- Ga2O3 (amorphous), O atom (bonded to 3 Ga; 2.88 Å from the defect) at an O vacancy holding one H (charge -1; as H on metal; the missing O was bonded to 3 Ga; nearest metals Ga at 1.3 Å, Ga at 1.8 Å, Ga at 2.5 Å, Ga at 3.0 Å and Ga at 3.1 Å): DFT-r2SCAN (remark: such values missed their lab check; a learned potential made the glass; metals trap two of the electrons, and in HSE06 such forms are almost never as stable as charge +1) ¹⁷O C_Q 5.48 MHz, ηQ 0.33
- low-density non-crystalline InGaZnO4 (mass density 5.53 g/cm³), In atom (bonded to 6 O; to 5 O without the defect; 3.98 Å from the defect) at an O vacancy holding one H (charge -1; as H on metal; the missing O was bonded to 1 In and 2 Zn; nearest metals Zn at 1.2 Å, In at 1.9 Å, Zn at 2.1 Å, Ga at 3.1 Å and Zn at 3.7 Å): LAK on r2SCAN geometries (remark: such values missed their lab check, which had only other elements; a learned potential made the glass; metals trap two of the electrons, and in HSE06 such forms are almost never as stable as charge +1; includes a lasting rearrangement of the glass) ¹¹⁵In quadrupolar coupling constant C_Q 217 MHz